PBEsol+U+V predicts that BaNiO2 in No. 63 (element: Ni) has a mean Hubbard parameter U from linear-response calculations of 10.12 eV, a metal–ligand Hubbard ⟨V⟩ (LR) of 1.05 eV and a d character of the VBM (PBEsol+U+V) of 10 %.
When CoF3 (rhombohedral VF3 type, R-3c) is measured, the ordered moment is 4.4 μB (for Co, neutron diffraction). r2SCAN+U gives cobaltic fluoride in No. 15 a largest local moment of 3.10 Bohr magnetons and an energetic preference for ferromagnetism over the lowest-lying alternative ordering of -129.1 meV per magnetic atom.